Computed values

## CsP2H3O6 (space group No. 2), neutral vacancy on the O sublattice (V_O) (site 2 of 6), 24-atom supercell, elemental reference states
MACE-MPA-0 (machine-learned potential) results
formation energy E_f: 3.72 eV

## HgB2C8N8 (space group No. 164), 2D form, 2-layer-thick film
rVV10 results
valence band maximum below the vacuum level: 9.66 eV

## Ta5B2Si (space group No. 69), In-on-Si substitution (In_Si), on 1 of 4 sublattice sites
MS1 results
average DOS within approximately ±0.4 eV of the Fermi level: 0.367 states/eV per atom

## beta-trisilicon tetranitride
HSE06 results
computed largest energy gap near the Fermi level: 5.790 eV
computed electronic gap between occupied and empty levels: 5.790 eV
experiment: Si3N4 (amorphous): band gap 5.0 eV (stoichiometric)

## Sc2MnTeO8 (space group No. 65)
PBEsol results
largest local spin magnetic moment μ_spin: 2.509 μB

## NaHg2GaO4 (space group No. 121)
MACE-MPA-0+D3(BJ) (machine-learned potential) results
single-crystal elastic constant C44: 29.61 GPa
VRH Poisson's ratio: 0.399
polycrystalline longitudinal elastic wave velocity vl: 3.584 km s⁻¹
polycrystalline transverse sound velocity: 1.467 km s⁻¹
Debye temperature from elastic constants: 197.7 K

## Co2PtPd (space group No. 129)
HSE06 results
total magnetic moment per atom: 1.21 μB/atom

## Tl2MnSiSe4(1 0 0) slab (space group No. 121), t_film = 4.0 Å
PBEsol results
remark: not the ground state
largest local spin magnetic moment μ_spin: 4.221 μB